Calculated properties

Compound & Symmetry & Case & Functional & Remark & Result \\
\hline
Cu$_2$SrSe$_4$ & I4$_1$/a & +3.6% equibiaxial strain in (001), other strain components zero & optPBE-vdW & - & E$_{strain}$ 15.52 meV/atom; ⟨σ$_∥$⟩ (tension positive) 2.518 GPa \\
Hf$_4$MgN$_5$ & I4/m & uniaxial strain ∥ [001]: +1.5%, transverse dimensions constant & r2SCAN meta-GGA & doubtful & E$_{strain}$ 4.187 meV/atom \\
Ga5Al2P4Sb3 & R3m & +1.2% biaxial strain in the (10-10) plane & DFT (PBEsol) & - & E$_{strain}$ 2.694 meV/atom; ⟨σ$_∥$⟩ (tension positive) 1.501 GPa \\
zinc-blende InSb & - & +1.6% equibiaxial strain in (110), other strain components zero & TPSS & - & E$_{strain}$ 3.915 meV/atom; ⟨σ$_∥$⟩ (tension positive) 1.365 GPa \\
SiO$_2$ & P2$_1$2$_1$2$_1$ & ε$_{biax}$ = +2% in the (010) plane & non-SCC DFTB (tight binding) & - & E$_{strain}$ 1.489 meV/atom; ⟨σ$_∥$⟩ (tension positive) 0.883 GPa \\
ZnMgSrF$_6$ & P312 & ε$_{biax}$ = +0.5% in the (0001) plane & r2SCAN meta-GGA & - & E$_{strain}$ 0.148 meV/atom; ⟨σ$_∥$⟩ (tension positive) 0.549 GPa \\
InBr & Cmcm & -4.5% equibiaxial strain in (010), other strain components zero & PET-OMAD-S+D3(BJ) (machine-learned potential) & - & E$_{strain}$ 27.20 meV/atom; ⟨σ$_∥$⟩ (tension positive) -3.830 GPa \\
Ag$_3$NiCo$_2$ & P3m1 & ε$_{biax}$ = -1% in the (0001) plane & DFT (PBEsol) & doubtful & E$_{strain}$ 2.996 meV/atom \\
Al$_3$PtTi$_2$ & P6$_3$/mmc & ε$_{biax}$ = +3% in the (0001) plane & MS-B86bl & doubtful & E$_{strain}$ 20.09 meV/atom; ⟨σ$_∥$⟩ (tension positive) 6.639 GPa \\
CuCaAsF & P4/nmm & +1% strain applied along the [100] axis & PET-OMat-S (machine-learned potential) & - & E$_{strain}$ 0.113 meV/atom; uniaxial stress (+ tensile, − compressive) 0.301 GPa \\
LaAuSbBi & Pmm2 & uniaxial strain ∥ [001]: -3%, transverse dimensions constant & PET-OMAD-S (machine-learned potential) & - & E$_{strain}$ 6.791 meV/atom; uniaxial stress (+ tensile, − compressive) -2.857 GPa \\
Ni$_5$Lu & P6/mmm & +1% strain applied along the [0001] axis & PET-OMat-S (machine-learned potential) & - & E$_{strain}$ 1.002 meV/atom; uniaxial stress (+ tensile, − compressive) 2.458 GPa \\